First-principles data

With LDA, we obtain for the (010) surface of Ag2CdGeSe3Te (Cm) (d_slab = 8.4 Å) (remark: doubtful: it includes the strain energy of another functional's geometry) a surface energy per unit area of 0.5 J/m2. With PET-OMat-S (machine-learned potential), we obtain for the (001) surface of Co2Pt2Ni5 (C2/m) (d_slab = 10.8 Å) a surface energy per unit area of 2.2 J/m2.